Simulation summary

Task: estimate the r2SCAN meta-GGA result for the Pt-Zn-In compound Pt9ZnIn2 [P4/mmm, #123].
Answer: absolute value of the nuclear quadrupole coupling constant of indium 10.8 MHz and maximum indium nuclear quadrupole resonance (NQR) frequency 1.80 MHz